DFT results

PdGeS₃, Fe replacing Pd in a sheet, 1/4 substitution; PBEsol; lattice parameter a: 3.444 Å; unit-cell parameter b: 5.886 Å; average distance from the impurity site to the 4 nearest atoms: 2.250 Å
Ba3ScTi2O9 [P-3m1], Zr substituting for Ti, 1 in 4; r2SCAN; lattice parameter a: 5.788 Å; unit cell dimension c: 7.099 Å; average distance from the impurity site to the 6 nearest atoms: 2.094 Å; relative change in mean atomic volume: 2.647 %
Hf3Te [P1]; r2SCAN; lattice parameter a: 5.595 Å; unit-cell parameter b: 8.410 Å; unit cell dimension c: 8.410 Å
trigonal SiP [P-3m1], In replacing Si, 1/18 substitution; r²SCAN+D3(BJ); lattice parameter a: 3.561 Å; unit cell dimension c: 7.367 Å; average distance from the impurity site to the 4 nearest atoms: 2.491 Å; relative change in mean atomic volume: -1.130 %
monoclinic InAlN₂ [Cm]; r2SCAN; lattice parameter a: 5.743 Å; unit-cell parameter b: 3.316 Å; unit cell dimension c: 10.87 Å; mass density: 5.447 g/cm3; mean nearest-neighbour (NN) spacing: 1.970 Å; average nearest-neighbor distance around In (CN = 4): 2.115 Å
tetragonal Zn₂Cd₃Mg₃Se₈ [P-4], Hg replacing Cd (site 2 of 2), 1/6 substitution; r2SCAN; lattice parameter a: 5.949 Å; unit cell dimension c: 11.89 Å; average distance from the impurity site to the 4 nearest atoms: 2.668 Å; relative change in mean atomic volume: 0.144 %
rhombohedral Ru₄Cr₉ [R-3m], Mn replacing Ru (16-fold site), 1/16 substitution; r2SCAN (remark: doubtful); lattice parameter a: 4.656 Å; unit cell dimension c: 25.59 Å; average distance from the impurity site to the 16 nearest atoms: 2.768 Å; relative change in mean atomic volume: 1.603 %
Sc4Au3Sn [R-3m], Ge substituting for Sn, 1 in 4; r2SCAN; lattice parameter a: 4.773 Å; unit cell dimension c: 24.45 Å; average distance from the impurity site to the 14 nearest atoms: 3.222 Å; relative change in mean atomic volume: -1.472 %
In3GaAl3N7 [R3m], S substituting for N (site 3 of 7), 1 in 21; r2SCAN; lattice parameter a: 3.320 Å; unit cell dimension c: 57.98 Å; average distance from the impurity site to the 4 nearest atoms: 2.393 Å; relative change in mean atomic volume: 3.730 %
trigonal SrLi₂O₂ [P-3m1]; PBEsol; lattice parameter a: 3.488 Å; unit cell dimension c: 5.635 Å; mass density: 3.735 g/cm3; mean nearest-neighbour (NN) spacing: 2.038 Å; average nearest-neighbor distance around Sr (CN = 6): 2.514 Å
rhombohedral TlCsO₂ [R-3m]; r2SCAN; lattice parameter a: 3.559 Å; unit cell dimension c: 20.14 Å [lab value: a = 3.39, c = 20.8 Å (α-NaFeO2 type)]
cubic Mo₅Ta₃ [Im-3m]; r2SCAN; lattice parameter a: 6.400 Å; mass density: 12.96 g/cm3; mean nearest-neighbour (NN) spacing: 2.771 Å; average nearest-neighbor distance around Mo (CN = 8): 2.771 Å
monoclinic AlWO₄ [C2/m], Sn replacing Al, 1/8 substitution; r2SCAN; lattice parameter a: 9.220 Å; unit-cell parameter b: 5.726 Å; unit cell dimension c: 4.608 Å; average distance from the impurity site to the 6 nearest atoms: 2.042 Å; relative change in mean atomic volume: 2.329 %
tetragonal Ga₆Tb [P4/nbm]; PBEsol; lattice parameter a: 5.847 Å; unit cell dimension c: 7.549 Å [lab value: a = 5.924, c = 7.546 Å (Ga6Pu type)]
tetragonal AlFeMn [P4/nmm]; PBEsol; lattice parameter a: 2.804 Å; unit cell dimension c: 8.715 Å; mass density: 6.679 g/cm3; mean nearest-neighbour (NN) spacing: 2.393 Å; average nearest-neighbor distance around Fe (CN = 8): 2.427 Å
orthorhombic Cd₄STe₃ [Amm2], As replacing S, 1/4 substitution; r2SCAN; lattice parameter a: 4.517 Å; unit-cell parameter b: 8.976 Å; unit cell dimension c: 12.90 Å; average distance from the impurity site to the 4 nearest atoms: 2.620 Å; relative change in mean atomic volume: 0.354 %
Hf2TaSSe5 [Cm]; r²SCAN+D3(BJ); lattice parameter a: 13.88 Å; unit-cell parameter b: 3.627 Å; unit cell dimension c: 8.824 Å; mass density: 7.558 g/cm3; mean nearest-neighbour (NN) spacing: 2.582 Å; lattice parameter β (conventional cell): 107.3 °
monoclinic MoZnO₄ [P2/c], Cu replacing Zn, 1/4 substitution; r2SCAN; lattice parameter a: 4.669 Å; unit-cell parameter b: 5.775 Å; unit cell dimension c: 4.844 Å; average distance from the impurity site to the 6 nearest atoms: 2.080 Å; relative change in mean atomic volume: -0.141 %
Ge-III, substitutional Mg atom (site 1 of 2), 1/48 substitution; r2SCAN; lattice parameter a: 5.985 Å; unit cell dimension c: 7.052 Å; average distance from the impurity site to the 4 nearest atoms: 2.650 Å; relative change in mean atomic volume: 0.695 %
Ba2Mg2Ga [C2/c]; r2SCAN; lattice parameter a: 11.98 Å; unit-cell parameter b: 7.648 Å; unit cell dimension c: 8.024 Å
tetragonal In₅PdCa [P4/mmm], Mg replacing In (11-fold site), 1/20 substitution; r2SCAN; lattice parameter a: 4.698 Å; unit cell dimension c: 7.491 Å; average distance from the impurity site to the 11 nearest atoms: 3.154 Å; relative change in mean atomic volume: -0.695 %
monoclinic Zn₂HgTe₃ [C2], Ag replacing Hg, 1/4 substitution; r2SCAN; lattice parameter a: 7.765 Å; unit-cell parameter b: 4.270 Å; unit cell dimension c: 9.957 Å; average distance from the impurity site to the 2 nearest atoms: 2.720 Å; relative change in mean atomic volume: -2.136 %
rhombohedral VNb₂Ta₄C₇ [R3m], Sn replacing Ta (site 3 of 4), 8.33% Sn-doped; r2SCAN; lattice parameter a: 3.146 Å; unit cell dimension c: 53.66 Å; average distance from the impurity site to the 6 nearest atoms: 2.257 Å; relative change in mean atomic volume: 0.864 %
tetragonal ZnPtC₄N₄ [P4₂/mcm], P replacing C, 1/16 substitution; r2SCAN; lattice parameter a: 5.378 Å; unit cell dimension c: 13.58 Å; average distance from the dopant site to its nearest neighbor: 1.490 Å; relative change in mean atomic volume: 1.823 %